La1 Ru2 Ta1 (space group P4/mmm) was studied in r2SCAN, where its average La Bader charge equals 1.07 e, its average Ta Bader charge equals 1.33 e and its average Ru Bader charge equals -1.20 e.
Within r2SCAN, C1 La1 Ni1 (space group P4₂/mmc) is found to have a real part ε1 of the complex permittivity for 633 nm light of 3.6 and an optical dielectric constant (imaginary part, 633 nm) of 12.
Within r²SCAN shifted to the HSE06 gap, K4Mg3F10 (space group I4/mmm) is found to have a photon energy hν at the 1 per micron onset of direct absorption of 9.28 eV, a calculated optical absorption onset relative to Eg of 0.20 eV, a photon energy hν at the 10 per micron onset of direct absorption of 10.41 eV, an absorption coefficient at 589 nm from direct transitions of 0.00 per μm and a maximum theoretical PV efficiency for a 0.5-micrometer-thick absorber (direct absorption only) of 0.0 %.
Within r2SCAN, Al1 B6 Nb2 (space group P6/mmm) is found to have an ωp of 5.83 eV, an rms electron group velocity at EF of 7.16 ×10⁵ m/s, a bulk resistivity × electron mean free path of 10.8 ×10⁻¹⁶ Ω m², a lowest plasma frequency ωp of 5.35 eV, a largest intraband plasma frequency of 6.05 eV and a product of bulk resistivity and mean free path (ρ0λ) along the optimal axis of 10.4 ×10⁻¹⁶ Ω m².
Within r2SCAN, BaSrSi4O4N4 (space group P1) is found to have an average Bader volume of Ba of 24.3 Å3, an average Bader volume of Sr of 18.0 Å3, an average Bader volume of Si of 3.0 Å3, an average Bader volume of O of 16.9 Å3 and an average Bader volume of N of 16.3 Å3.
Within HSE06, Li3Sr2MoO6 (space group C2/m) is found to have a calculated smallest direct band-gap energy Eg,dir of 1.87 eV.
Within r2SCAN, Ir1 La2 O6 Zn1 (space group P2₁/c) is found to have an average Bader volume of La of 17.5 Å3, an average Bader volume of Zn of 8.3 Å3, an average Bader volume of Ir of 12.0 Å3 and an average Bader volume of O of 11.8 Å3.
Within r²SCAN+rVV10, Cs1 K1 P2 Pt1 (space group Cmcm) is found to have a hole mass parallel to the c-axis of 0.21 mₑ, an effective hole mass parallel to a of 11 mₑ and a hole mass along the b-axis of 40 mₑ.
Mg2 Sr3 Zn4 (space group C2/m) was studied in r2SCAN, where its dNN(Zn–Zn) equals 2.68 Å, its minimum Mg–Zn interatomic distance equals 2.86 Å and its minimum Sr–Zn interatomic distance equals 3.09 Å.
Within r²SCAN+rVV10, Ce1 La1 Rb2 Se4 (space group P2/m) is found to have a Rb 4p PDOS per atom integrated over occupied states of 6.0, a Rb 4p-band center vs. VBM (occupied states) of -11.57 eV, a La 5d PDOS per atom integrated over occupied states of 1.7, a La 4f PDOS per atom integrated over occupied states of 0.2, a La 4f-band center vs. VBM (occupied states) of -2.04 eV and a Ce 5d PDOS per atom integrated over occupied states of 1.7.
Ag1 Ni1 O8 S2 (space group C2/m) was studied in r²SCAN+U, where its ρ_calc equals 4.12 g/cm³.
Within r2SCAN, Mg1 S4 Ti2 (space group C2/m) is found to have a B/G ratio of 1.62, a vl of 6.45 km/s, a shear-wave speed cs of 3.75 km/s, a Debye-averaged speed of sound of 4.16 km/s, a Debye temperature θD of 470 K and a κL,min of 1.1 W/m-K.
Within r2SCAN, Ba2 Sr1 (space group I4/mmm) is found to have a L* (CIELAB colour) of 78, an a* coordinate in CIELAB color space of 3, a CIELAB yellow-blue coordinate b* of 5 and a chroma C* of 6.
Rb₄P₂Se₆·4H₂O (space group Pnnm) was studied in r2SCAN, where its volume equals 19.4 Å³/atom.
Ti2Sb (space group Pnma) was studied in r2SCAN, where its ρλ product along the least favorable axis equals 25.3 ×10⁻¹⁶ Ω m².
C₃₀H₃₀Gd₂N₂O₁₆ (space group P1̄) was studied in r²SCAN+rVV10, where its minimum H–O interatomic distance equals 0.98 Å, its minimum H–C interatomic distance equals 1.08 Å, its minimum C–O interatomic distance equals 1.25 Å, its minimum N–C interatomic distance equals 1.32 Å, its dNN(C–C) equals 1.38 Å and its minimum Gd–O interatomic distance equals 2.36 Å.
Within r²SCAN+U shifted to the HSE06 gap, Co1 F5 Pu1 (space group C2/c) is found to have a refractive index n at 7° from [010] (λ = 589 nm) of 1.50, a refractive index n for 589 nm light polarised at 7° to the c axis of 1.51 and a refractive index n at 589 nm for polarisation normal to (100) of 1.54.
In1 Mg4 Pd5 (space group P4/mmm) was studied in r2SCAN, where its volume equals 16.1 Å³/atom.
Within r2SCAN, Ca1 La1 O6 Sb1 Sr1 (space group P1̄) is found to have a density of states effective mass for electrons of 0.77 mₑ, a CB effective density of states at room temperature of 1.7e+19 cm⁻³, an energy difference between the first and second conduction bands of 0.19 eV, a hole effective mass of 2.5 mₑ, an effective hole mass for density of states calculations of 3.9 mₑ and a valence band effective density of states Nv at room temperature of 1.9e+20 cm⁻³.
Within r2SCAN, Ru2 Sm1 (space group P6₃/mmc) is found to have a mean imaginary part of the interband dielectric function from 800 to 2500 nm of 59.
Within r2SCAN, Au4 La1 Zn6 (space group P6̄m2) is found to have an enthalpy of formation of -0.43 eV/atom.
Ca1 I12 Mn5 (space group C2/m) was studied in r²SCAN+U+rVV10, where its saturation magnetization equals 0.093 T.
OsB2 (space group P63/mmc) was studied in r2SCAN, where its N(EF) including spin-orbit coupling equals 0.28 per eV per atom and its spin-orbit-corrected cohesive energy E_coh equals 6.93 eV/atom.
As3 C3 Cr2 Ta4 (space group C2/c) was studied in r2SCAN, where its volume equals 13.6 Å³/atom.
Within r²SCAN+rVV10, Al1 Te6 Y3 (space group Cmc2₁) is found to have a volume of 32.2 Å³/atom.
Within r²SCAN shifted to the HSE06 gap, As4 Si2 Sn1 (space group P4̄2m) is found to have a refractive index perpendicular to the c axis at 589 nm of 4.36 and a n (E ∥ c, λ = 589 nm) of 4.23.
Within r2SCAN, Mg4 Pd1 Pt1 Si2 (space group P6̄m2) is found to have a Pd 4d PDOS at EF (states/eV/Pd atom) of 0.15, a Pt 5d PDOS at EF (states/eV/Pt atom) of 0.15 and a Si 3p PDOS at EF (states/eV/Si atom) of 0.44.
Within r2SCAN, As1 Au1 V6 (space group Pm3̄) is found to have a L* (CIELAB colour) of 82, an a* coordinate in CIELAB color space of -1, a CIELAB yellow-blue coordinate b* of 2 and a chroma C* of 2.
Ag4 Ba2 Ge3 Mg1 (space group P4̄m2) was studied in r2SCAN, where its average Bader volume of Ba equals 26.6 Å3, its average Bader volume of Mg equals 8.6 Å3, its average Bader volume of Ag equals 25.1 Å3 and its average Bader volume of Ge equals 24.5 Å3.
Au1 Mg2 Y1 (space group Cmcm) was studied in r2SCAN, where its N(EF) including spin-orbit coupling equals 0.58 per eV per atom.
Br3 C1 Ce4 I2 (space group C2/m) was studied in r²SCAN+U, where its magnitude of the spin contribution to the cerium magnetic moment in the presence of SOC equals 0.99 Bohr magnetons.
Ir4CuAl5 (space group P4/mmm) was studied in r2SCAN, where its reflectance at 450 nm equals 45 %, its reflectance at 550 nm equals 51 %, its reflectance at 633 nm equals 55 % and its reflectance at 650 nm equals 57 %.